First-principles data

vacant O site near the boundary between non-crystalline HfO₂ and non-crystalline In₃GaZn₂O₈, 0.7 Å into the amorphous In3GaZn2O8 from interface 2, at a site bonded to 1 Hf + 3 In | TASK (remark: one site in one model; the glass itself may hold the carrier; not converged with the cell's size; a lower structure may be missing; the same calculation in HSE06 missed its lab check) | (+2/0) charge transition level above the VBM of amorphous In₃GaZn₂O₈: 1.88 eV
defect complex of an oxygen vacancy and an added nitrogen atom near the a-Al₂O₃/a-In₃GaZn₂O₈ heterointerface, 0.4 Å into the amorphous In3GaZn2O8 from interface 1 | HISS (remark: one site in one model; the same calculation in HSE06 missed its lab check) | (+1/0) charge transition level above the VBM of amorphous In₃GaZn₂O₈: 1.70 eV